hybrid DFT (HSE06) predicts that the (100) tetragonal zircon BiVO4 surface (I4_1/amd, no. 141) (11.0 Å film) has a valence band maximum below the vacuum level of 8.18 eV.
DFT (r2SCAN) gives the (010) orthorhombic SrMgH4 surface (Cmc2_1, no. 36) (6.6 Å film) a valence band maximum below the vacuum level of 5.54 eV.
HISS+SOC gives the (010) monoclinic ScPb2BiO6 surface (P2_1/c, no. 14) (5.8 Å film) a valence band maximum below the vacuum level of 6.30 eV.
DFT (r2SCAN) gives the (11-20) surface of LiBaP (P63/mmc) (9.0 Å film) a valence band maximum below the vacuum level of 2.94 eV.
AM05 predicts that the (100) orthorhombic BiF3 surface (16.3 Å film) has a valence band maximum below the vacuum level of 7.10 eV.
hybrid DFT (HSE06) gives the (010) monoclinic CaZnAs surface (C2/m, no. 12) (8.4 Å film) a valence band maximum below the vacuum level of 3.48 eV.
DFT-PBEsol gives the (100) tetragonal BaSrW2O8 surface (I-4m2, no. 119) (11.8 Å film) a valence band maximum below the vacuum level of 7.27 eV.
WC predicts that the (110) orthorhombic Sr2SnO4 surface (Cmce, no. 64) (10.4 Å film) has a valence band maximum below the vacuum level of 4.87 eV.
hybrid DFT (HSE06) predicts that the (010) monoclinic Ga3Al2P2Sb3 surface (Cm, no. 8) (8.3 Å film) has a valence band maximum below the vacuum level of 5.34 eV.
DFT-PBEsol gives the (11-20) trigonal BaMnWO6 surface (P312, no. 149) (7.6 Å film) a valence band maximum below the vacuum level of 5.45 eV.
hybrid DFT (HSE06) gives the (010) monoclinic MgCd4Se2Te3 surface (Cm, no. 8) (6.7 Å film) a valence band maximum below the vacuum level of 5.99 eV.
hybrid DFT (HSE06) gives the (100) surface of Ca2GeP2 (Cmc21) (7.6 Å film) a valence band maximum below the vacuum level of 3.47 eV.